First-principles data

Crystal & Case & Method & Remark & Ionization rate constant Kiz for Maxwellian electrons at Te = 2 eV [m³/s] & Ionization rate constant Kiz for Maxwellian electrons at Te = 3 eV [m³/s] & Ionization rate constant Kiz for Maxwellian electrons at Te = 5 eV [m³/s] & Ionization rate constant Kiz for Maxwellian electrons at Te = 10 eV [m³/s] \\
\hline
gaseous MoCl(OMe) & name: chloro(methoxo)molybdenum & binary-encounter-Bethe (BEB) theory on G0W0 levels//ωB97X-D3(BJ) & not checked against measurements & 6.4e-16 & 4.3e-15 & 2.4e-14 & 1.1e-13 \\
gaseous Hf(NH2)(NMe2) & name: amido(dimethylamido)hafnium & binary-encounter-Bethe (BEB) theory on G0W0 levels//ωB97X-D3(BJ) & not checked against measurements & 2.9e-15 & 1.2e-14 & 4.6e-14 & 1.7e-13 \\
gaseous SiCl(NH2)3 & name: triaminochlorosilane & binary-encounter-Bethe (BEB) theory on G0W0 levels//ωB97X-D3(BJ) & not checked against measurements & 3.6e-16 & 3e-15 & 2e-14 & 1e-13 \\
gaseous ZrCl2(NH2) & name: amidodichlorozirconium & binary-encounter-Bethe (BEB) theory on G0W0 levels//ωB97X-D3(BJ) & not checked against measurements & 6.5e-16 & 4.3e-15 & 2.4e-14 & 1.1e-13 \\